Calculated properties

## GeAs [P4/mmm]
DFT-PBEsol results
DOS near EF (about ±0.4 eV): 0.409 states/eV per atom
mixing enthalpy (reference states: Ge and As, both in space group Pm-3m): -50.63 meV atom⁻¹

## Mg5ZnO6 [P2/m], neutral Mg vacancy (site 2 of 3), 24-atom cell, from the pure elements
MACE-MPA-0 (machine-learned potential) results
energy of formation: 7.1 eV